compound  case  functional  remark  d(Ru–N) at the transition state for the bond being cleaved [Å]
the reaction Ru(Me-amd)2(CO)2* → Ru(Me-amd)(CO)2* + Me-amd* on Ru(0001) precovered with 5.0 H per nm²  1.59 nm² cell, Me-amd: N,N'-dimethylacetamidinate  rev-vdW-DF2  the search may have missed a lower arrangement of the layer  2.91